{"formula": "Ti₂SrBaO₆", "sg": "No. 123", "case": "under biaxial strain of +1.5% in the (001) plane", "xc": "DFT (PBE)", "E(ε) − E(0) [meV/atom]": 5.258, "⟨σ_∥⟩ (tension positive) [GPa]": 4.534}
{"formula": "α-PtO2", "sg": "P-3m1", "case": "+3.6% biaxial strain in the (0001) plane", "xc": "PBE+D3(BJ)", "E(ε) − E(0) [meV/atom]": 38.01, "⟨σ_∥⟩ (tension positive) [GPa]": 14.15}
{"formula": "ordered Zr₀.₅Ti₀.₅O₂", "sg": "No. 119", "case": "-3% biaxial strain parallel to (001), zero out-of-plane strain", "xc": "DFT (PBEsol)", "E(ε) − E(0) [meV/atom]": 36.52, "⟨σ_∥⟩ (tension positive) [GPa]": -16.27}
{"formula": "ZnMg₂O₃", "sg": "No. 164", "case": "under biaxial strain of -2.4% in the (0001) plane", "xc": "DFT (PBEsol)", "E(ε) − E(0) [meV/atom]": 13.66, "⟨σ_∥⟩ (tension positive) [GPa]": -9.774}
{"formula": "SnTiO₄", "sg": "No. 30", "case": "-2.4% uniaxial deformation along [010]", "xc": "PET-MAD-S 1.6 (machine-learned potential)", "E(ε) − E(0) [meV/atom]": 3.245, "uniaxial stress σ (positive in tension) [GPa]": -3.838}
{"formula": "AlGa₃Sb₂As₂", "sg": "No. 25", "case": "+3% biaxial strain parallel to (100), zero out-of-plane strain", "xc": "PET-OMat-S (machine-learned potential)", "E(ε) − E(0) [meV/atom]": 17.53, "⟨σ_∥⟩ (tension positive) [GPa]": 3.265}
{"formula": "ScInBi2O6", "sg": "R3", "case": "+4.5% shear strain between [0001] and [11-20]", "xc": "DFT (PBE)", "E(ε) − E(0) [meV/atom]": 3.385, "shearing stress [GPa]": 1.643}
{"formula": "ordered Sn₀.₃Ge₀.₃Si₀.₄", "sg": "No. 44", "case": "under biaxial strain of -1.5% in the (001) plane", "xc": "MACE-MPA-0 (machine-learned potential)", "E(ε) − E(0) [meV/atom]": 2.661, "⟨σ_∥⟩ (tension positive) [GPa]": -1.145}
{"formula": "Ga₃InAs₂Sb₂", "sg": "No. 156", "case": "under biaxial strain of +1.6% in the (0001) plane", "xc": "DFT (PBE)", "E(ε) − E(0) [meV/atom]": 4.640, "⟨σ_∥⟩ (tension positive) [GPa]": 1.589}
{"formula": "Zn2GaIn3O8", "sg": "R-3m", "case": "-1.2% biaxial strain in the (0001) plane", "xc": "PET-OMat-S (machine-learned potential)", "E(ε) − E(0) [meV/atom]": 3.096, "⟨σ_∥⟩ (tension positive) [GPa]": -3.349}
{"formula": "zinc-blende ZnS", "case": "under biaxial strain of +1% in the (001) plane", "xc": "DFT (PBE)", "E(ε) − E(0) [meV/atom]": 0.637, "⟨σ_∥⟩ (tension positive) [GPa]": 0.819}
{"formula": "wurtzite InN", "sg": "P63mc", "case": "-3.6% biaxial strain in the (11-20) plane, other dimensions held", "xc": "GFN1-xTB (tight binding)", "E(ε) − E(0) [meV/atom]": 27.16, "⟨σ_∥⟩ (tension positive) [GPa]": -7.522}
{"formula": "Zr₂GeSiO₈", "sg": "No. 82", "case": "-2.4% uniaxial deformation along [001]", "xc": "DFT (PBEsol)", "E(ε) − E(0) [meV/atom]": 5.319, "uniaxial stress σ (positive in tension) [GPa]": -6.854}
{"formula": "NiSc₆Te₂", "sg": "No. 189", "case": "-1.6% uniaxial deformation along [11-20]", "xc": "PET-OMat-S (machine-learned potential)", "E(ε) − E(0) [meV/atom]": 1.529, "uniaxial stress σ (positive in tension) [GPa]": -1.386}
{"formula": "CdCaAsI", "sg": "No. 25", "case": "+3% uniaxial deformation along [001]", "xc": "PBE+D4", "E(ε) − E(0) [meV/atom]": 0.999, "uniaxial stress σ (positive in tension) [GPa]": 0.306}
{"formula": "GaIn₃P₃As", "sg": "No. 25", "case": "under biaxial strain of -1.2% in the (001) plane", "xc": "PET-OMat-S+D3(BJ) (machine-learned potential)", "E(ε) − E(0) [meV/atom]": 1.983, "⟨σ_∥⟩ (tension positive) [GPa]": -1.084}
{"formula": "SnHfSe₂Te₂", "case": "2D slab, biaxial in-plane strain ε = +1.2%", "xc": "DFT (PBE)", "E(ε) − E(0) [meV/atom]": 2.368, "mean in-plane stress (σ_xx + σ_yy)/2 (negative in compression) [N/m]": 0.726}
{"formula": "PbO", "case": "2D slab, biaxial in-plane strain ε = -0.5%", "xc": "DFT (PBE)", "E(ε) − E(0) [meV/atom]": 0.439, "mean in-plane stress (σ_xx + σ_yy)/2 (negative in compression) [N/m]": -0.279}
{"formula": "Mg₂Co₃Fe₃C₂", "sg": "No. 99", "case": "+1% uniaxial deformation along [110]", "xc": "SevenNet-0 (machine-learned potential)", "E(ε) − E(0) [meV/atom]": 0.488, "uniaxial stress σ (positive in tension) [GPa]": 1.417}
{"formula": "Zn2SSe", "sg": "P-4m2", "case": "+2.25% biaxial strain in the (001) plane", "xc": "PET-OMat-S (machine-learned potential)", "E(ε) − E(0) [meV/atom]": 5.531, "⟨σ_∥⟩ (tension positive) [GPa]": 1.748}
{"formula": "ordered AlAs₀.₅Sb₀.₅", "sg": "No. 160", "case": "+1.5% biaxial strain parallel to (0001), zero out-of-plane strain", "xc": "MACE-MPA-0 (machine-learned potential)", "E(ε) − E(0) [meV/atom]": 4.971, "⟨σ_∥⟩ (tension positive) [GPa]": 1.934}
{"formula": "ordered HgTe₀.₇₅Se₀.₂₅", "sg": "No. 215", "case": "+1.6% uniaxial deformation along [110]", "xc": "PET-OMAD-S (machine-learned potential)", "E(ε) − E(0) [meV/atom]": 0.638, "uniaxial stress σ (positive in tension) [GPa]": 0.449}
{"formula": "forsterite (Mg₂SiO₄)", "case": "+1.6% uniaxial deformation along [100]", "xc": "rigid-ion Morse (force field)", "E(ε) − E(0) [meV/atom]": 1.158, "uniaxial stress σ (positive in tension) [GPa]": 2.150}
{"formula": "Mn₂CaBaO₆", "sg": "No. 123", "case": "under biaxial strain of +1% in the (001) plane", "xc": "PET-OMat-S (machine-learned potential)", "remark": "not the ground state", "E(ε) − E(0) [meV/atom]": 1.707, "⟨σ_∥⟩ (tension positive) [GPa]": 2.251}
{"formula": "Ga₂Al₂P₃As", "sg": "No. 6", "case": "-1.6% uniaxial deformation along [100]", "xc": "PET-OMAD-S (machine-learned potential)", "E(ε) − E(0) [meV/atom]": 2.440, "uniaxial stress σ (positive in tension) [GPa]": -2.348}
{"formula": "Ga3Al3As5Sb", "sg": "Cm", "case": "+1% biaxial strain in the (001) plane", "xc": "MACE-MPA-0+D3(BJ) (machine-learned potential)", "E(ε) − E(0) [meV/atom]": 2.208, "⟨σ_∥⟩ (tension positive) [GPa]": 1.468}
{"formula": "Ti2InC", "sg": "P63/mmc", "case": "-1.5% biaxial strain in the (11-20) plane", "xc": "PET-OMAD-S (machine-learned potential)", "E(ε) − E(0) [meV/atom]": 6.039, "⟨σ_∥⟩ (tension positive) [GPa]": -4.461}
{"formula": "InP₃O₉", "sg": "No. 9", "case": "under biaxial strain of -1% in the (001) plane", "xc": "r2SCAN meta-GGA", "E(ε) − E(0) [meV/atom]": 1.341, "⟨σ_∥⟩ (tension positive) [GPa]": -1.272}
{"formula": "CoFe₄", "sg": "No. 69", "case": "-1.5% uniaxial deformation along [100]", "xc": "PET-OMat-S (machine-learned potential)", "E(ε) − E(0) [meV/atom]": 1.231, "uniaxial stress σ (positive in tension) [GPa]": -2.329}
{"formula": "rock-salt LiCl", "sg": "No. 225", "case": "-2% uniaxial deformation along [111]", "xc": "DFT (PBE)", "E(ε) − E(0) [meV/atom]": 1.312, "uniaxial stress σ (positive in tension) [GPa]": -1.220}
{"formula": "PdCoFe", "sg": "No. 156", "case": "+1% uniaxial deformation along [0001]", "xc": "MACE-MPA-0 (machine-learned potential)", "E(ε) − E(0) [meV/atom]": 1.018, "uniaxial stress σ (positive in tension) [GPa]": 2.476}
{"formula": "Sn₄Cu₃Au", "sg": "No. 187", "case": "under +3.6% shear between [1-100] and [0001]", "xc": "PET-OMAD-S (machine-learned potential)", "E(ε) − E(0) [meV/atom]": 3.361, "shearing stress [GPa]": 1.528}